Calculated properties

DFT-LDA gives CsLa2O4Rb [#187] an orientationally averaged effective hole mass (harmonic average) of 1.480 m_0.
r²SCAN predicts that PtSO4 [I-4] (remark: doubtful) has an orientationally averaged effective hole mass (harmonic average) of 2.463 m_0.
OFR2 predicts that PbSe2Te2Zn3 [#35] has an orientationally averaged effective hole mass (harmonic average) of 0.672 m_0.
r²SCAN+rVV10 predicts that CoSr2I6 [C2/m] (remark: doubtful) has an orientationally averaged effective hole mass (harmonic average) of 1.474 m_0.
AM05 gives Ba4TeSe3 [R-3m] an orientationally averaged effective hole mass (harmonic average) of 0.596 m_0.
v2-sregTM predicts that CsLiO4S [#216] (remark: doubtful) has an orientationally averaged effective hole mass (harmonic average) of 2.882 m_0.
WC predicts that Ba2Br2FH [#115] has an orientationally averaged effective hole mass (harmonic average) of 1.845 m_0.
vdW-DF2 gives O7Sr2V2 [#12] an orientationally averaged effective hole mass (harmonic average) of 3.050 m_0.
r²SCAN+D3(BJ) predicts that CdHgZnSe3 [Cm] has an orientationally averaged effective hole mass (harmonic average) of 0.155 m_0.
r²SCAN+rVV10 gives Mg2S2Te3Zn3 [#160] an orientationally averaged effective hole mass (harmonic average) of 0.325 m_0.
BEEF-vdW gives IrAsTe [Pca21] an orientationally averaged effective hole mass (harmonic average) of 0.350 m_0.
r²SCAN+SOC predicts that Li2MgS4Sn [#10] (remark: doubtful) has an orientationally averaged effective hole mass (harmonic average) of 0.817 m_0.
r²SCAN gives CsRbK4Te2H2 [I4/mmm] an orientationally averaged effective hole mass (harmonic average) of 0.803 m_0 and a highest phonon frequency at q = 0 for the cell used in the calculation of 880.6 cm⁻¹.
r²SCAN predicts that Ag3CsK2Sb2 [#166] (remark: doubtful) has an orientationally averaged effective hole mass (harmonic average) of 0.562 m_0.
GGA-PBEsol predicts that Bi2LaNaO6 [#146] has an orientationally averaged effective hole mass (harmonic average) of 1.172 m_0, a VRH shear modulus G of 40.14 GPa, a VRH Young's modulus of 105.5 GPa, a second-order elastic constant C11 of 176.9 GPa and a second-order elastic constant C12 of 90.09 GPa.
AM05 gives Cd3Mg2S3Se2 [#8] an orientationally averaged effective hole mass (harmonic average) of 0.430 m_0.